First-principles data

Q: What does r2SCAN meta-GGA give for Ga substituting for Au in Sr2Pt3AuSi4 (space group P-4m2) (1 in 4)?
A: The length of lattice vector a is 4.321 Å, the lattice constant c is 9.972 Å, the doped-site bond distance d_avg, averaged over the 4 nearest neighbours is 2.538 Å and the change in average atomic volume is -0.291 %.

Task: estimate the DFT (PBEsol) result for Ni at the Co position in Sc3CoPd2 (space group P4/mmm) (sublattice concentration 1/4).
Answer: length of lattice vector a 3.173 Å, lattice constant c 9.849 Å, doped-site bond distance d_avg, averaged over the 8 nearest neighbours 2.710 Å and change in average atomic volume 0.341 %

Q: What does r2SCAN+rVV10 give for Ru at the Bi position in skippenite (Bi2Se2Te) (space group R-3m) (sublattice concentration 1/14)?
A: The length of lattice vector a is 4.200 Å, the lattice constant c is 29.60 Å, the doped-site bond distance d_avg, averaged over the 6 nearest neighbours is 2.640 Å and the change in average atomic volume is -2.874 %.

Task: estimate the r2SCAN meta-GGA result for Zn substituting for Au in Pt9AuCu2 (space group P4/mmm) (1 in 4).
Answer: length of lattice vector a 3.892 Å, lattice constant c 11.72 Å, doped-site bond distance d_avg, averaged over the 12 nearest neighbours 2.764 Å and change in average atomic volume -0.550 %

Q: What does r2SCAN+D3(BJ) give for In at the Ge position (next to 6 Se) in ordered Sn0.5Ge0.5S0.5Se1.5 (space group P3m1) (sublattice concentration 1/6)?
A: The length of lattice vector a is 3.682 Å, the lattice constant c is 24.58 Å, the doped-site bond distance d_avg, averaged over the 6 nearest neighbours is 2.728 Å and the change in average atomic volume is 1.335 %.

Q: What does DFT (PBEsol) give for P at the B position (site 2 of 2) in Co5NiB2 (space group Pmn2_1) (sublattice concentration 1/8)?
A: The length of lattice vector a is 6.544 Å, the cell length b is 5.202 Å, the lattice constant c is 4.339 Å, the doped-site bond distance d_avg, averaged over the 8 nearest neighbours is 2.180 Å and the change in average atomic volume is 2.196 %.

Task: estimate the r2SCAN meta-GGA result for Ba2MgCu3Sb4 (space group C222).
Answer: length of lattice vector a 6.678 Å, cell length b 6.704 Å and lattice constant c 11.15 Å

Task: estimate the r2SCAN+D3(BJ) result for VSnS2Se2 (space group Pm).
Answer: length of lattice vector a 6.405 Å, cell length b 3.524 Å, lattice constant c 11.80 Å and lattice angle β of the conventional cell 90.61 deg